Computed values

## ordered RaBa0.5Ca0.5Bi (Immm)
r2SCAN+rVV10 results
net moment: 0.0 μB per atom

## NaCaCu2As2 (P-3m1)
r2SCAN results
energy of formation: -0.6 eV per atom

## ZrCu (Pm-3m)
a learned potential, which relaxed it where DFT didn't results
volume, as a learned potential alone relaxes it: 17.11 Å³ per atom
formation energy, as a learned potential alone relaxes it: -0.081 eV per atom
energy above rivals, as a learned potential alone relaxes it: 54 meV per atom

## GaSbCl6 (P21/c)
r2SCAN+rVV10 results
density: 2.95 g/cm³
energy above competing phases: 5 meV/atom
cohesive energy: 2.95 eV/atom

## PdAgAl4 (P4/mmm)
r2SCAN results
net moment: 0.0 μB per atom

## thorium nitride fluoride (R-3m)
r2SCAN+rVV10 results
remark: without LO-TO splitting
top optical phonon: 560 cm⁻¹

## MgZnSi2O6 (Pbca)
an optimally tuned hybrid with spin-orbit coupling results
computed band gap: 7.8 eV

## ordered Sr0.5Ca0.5Tl3 (P4/mmm)
r2SCAN results
net moment: 0.0 μB per atom

## ScMg2NbC (P3m1)
r2SCAN results
density: 3.59 g/cm³
energy above competing phases: 15 meV/atom
cohesive energy: 4.65 eV/atom
states at Fermi level: 0.36 per eV per atom

## disodium hexachloropalladate (P-31m)
r2SCAN+rVV10 results
volume: 23 Å³ per atom

## SrHgS2 (R-3m)
HSE06 results
computed least direct gap: 3.78 eV

## LaCoNiAl5 (Imm2)
r2SCAN results
resistivity at 300 K of a square wire 8 nm wide in r2SCAN: 28.1 μΩ cm

## orthorhombic YbPdSn
PBEsol, quasi-harmonic to first order results
mean linear thermal expansion from 300 to 1000 K by PBEsol: 13.3 10⁻⁶/K
mean linear thermal expansion at 300 K by PBEsol: 12.8 10⁻⁶/K
mean Grüneisen parameter at 300 K by PBEsol: 1.64
thermal pressure coefficient at 300 K by PBEsol: 3.20 MPa/K

## scandium monoantimonide (P63/mmc), element: Sc
PBEsol, harmonic results
lowest optical phonon at Γ (negative if imaginary) by PBEsol: 75 cm⁻¹
highest phonon at Γ without the LO shift by PBEsol: 260 cm⁻¹
lowest phonon among the waves that double the cell (negative if imaginary) by PBEsol: 40 cm⁻¹
most imaginary phonon (negative, or 0 if there is none) by PBEsol: 0 cm⁻¹
top of the phonon spectrum by PBEsol: 260 cm⁻¹
mean phonon frequency by PBEsol: 153 cm⁻¹

## KAs4O6I (P6/mmm)
r2SCAN+rVV10 results
lowest optical vibration at Γ: 45 cm⁻¹
highest vibration at Γ, with the longitudinal shift: 792 cm⁻¹
least principal static permittivity: 7.14

## NaLi3N (P-3m1)
r2SCAN+rVV10 results
density: 1.33 g/cm³
cohesive energy: 2.42 eV/atom
states at Fermi level: 0.142 per eV per atom